Q: What does Stillinger-Weber (force field) give for a freestanding sheet of ordered W0.5Mo0.5S2 (+0.5% biaxial strain in its plane)?
A: The lowest optical phonon at the zone centre (negative if imaginary) is 141.2 cm⁻¹.

Task: estimate the DFT (LDA) result for the zinc tin oxide ZnSnO2 in #129 (at 8 GPa).
Answer: volume 14.9 Å³/atom

Q: What does PBE+D3(BJ) give for NaOH in #11 (remark: doubtful)?
A: The lattice constant c is 5.268 Å.

Q: What does DFT-PBE give for antifluorite Mg2Sn in Fm-3m (at 1 GPa)?
A: The lattice constant a is 6.758 Å, the density is 3.601 g/cm³, the mean distance to the nearest neighbour is 2.926 Å, the shortest distance from Mg to its first shell of neighbours is 2.926 Å, the longest distance from Mg to its first shell of neighbours is 2.926 Å and the change in volume is -2.299 %.
Experiment gives Mg2Sn (Fm-3m) at ambient pressure a density of 3.53 g/cm³ (298 K). Experiment gives Mg2Sn (cF12, Fm-3m) at ambient pressure a = 6.76 Å.

Q: What does SevenNet-0 (machine-learned potential) give for rutile (TiO2) (+3.6% biaxial strain in the (001) plane, other dimensions held)?
A: The energy relative to the unstrained cell is 31.32 meV/atom and the mean in-plane stress, positive in tension is 11.51 GPa.

Task: estimate the MS2 result for Al8P7As in Cm.
Answer: mean electron effective mass 0.32 m_e

Task: estimate the DFT-PBE result for the yttrium lutetium oxide YLuO3 in #156 (+1.5% biaxial strain in the (0001) plane).
Answer: lowest optical phonon at the zone centre (negative if imaginary) 114.2 cm⁻¹, mean electronic relative permittivity 4.484, long-wavelength refractive index (mean over directions) 2.118 and birefringence (extraordinary less ordinary index) -0.029

Q: What does optB88-vdW give for intermetallic Pt2Ga3Sn in #160?
A: The formation energy is -0.46 eV/atom.

Q: What does DFT-r2SCAN give for the cadmium manganese oxide CdMn2O4 in #88 (on the lattice of MgMn2O4)?
A: The mean distance to the nearest neighbour is 1.908 Å and the mean distance from the Cd site to its 4 nearest neighbours is 2.086 Å.

Q: What does HSEsol give for the calcium lutetium tantalum oxide Ca2LuTaO6 in #123?
A: The calculated band gap is 2.40 eV.

Task: estimate the DFT-r2SCAN result for TaSi2C3 in #156 (-1.6% biaxial strain in the (0001) plane).
Answer: strain normal to the (0001) plane 0.750 %

Task: estimate the HSE06@PBE result for a freestanding sheet of AlIn4GaTe3Se3 (+0.75% biaxial strain in its plane) (remark: doubtful).
Answer: electron affinity 3.79 eV

Q: What does DFT-r2SCAN give for TlO4Cl in #216 (remark: doubtful)?
A: The hole mass (harmonic mean over directions) is 3.426 m_e.

Task: estimate the MACE-MPA-0 (machine-learned potential) result for ordered Ge0.5Si2Sn0.5C2 in #156 (-2% biaxial strain in the (10-10) plane).
Answer: volume 13.1 Å³/atom

Q: What does DFT-PBEsol give for HfTi2SiO8 in #25 (on the lattice of HfTi2GeO8)?
A: The calculated band gap is 1.67 eV.

Q: What does DFT (LDA) give for intermetallic MnFePdNi5 in #123?
A: The largest spin moment on one atom is 3.266 μB.